Calculated properties

intermetallic YFe₃ (space group P6₃/mmc, no. 194); r²SCAN; volume 15.8 Å3/atom
manganese aluminum silicide MnAl₆Si₂ (space group P6̄2m, no. 189); r²SCAN; resistivity–mean free path product along the worst axis 69.8 ×10⁻¹⁶ Ω m²